{"compound": "orthorhombic BaTiO3", "method": "PBE0", "calculated lowest direct bandgap [eV]": 4.664, "measured": "BaTiO3 (tetragonal, P4mm): smallest direct gap 3.13 eV (single crystal, 298 K, from k^2 extrapolation, optical absorption edge)"}
{"compound": "marcasite-type OsP2", "space_group": "Pnnm", "method": "GGA-PBEsol", "calculated lowest direct bandgap [eV]": 1.127}
{"compound": "ZrSnO4", "space_group": "No. 115", "method": "r²SCAN", "calculated band-gap energy [eV]": 2.2}
{"compound": "Ga5AlP6", "space_group": "Cm", "system": "+3% biaxial strain in the (001) plane", "method": "GFN1-xTB (tight binding)", "volume per atom [Å^3/atom]": 23}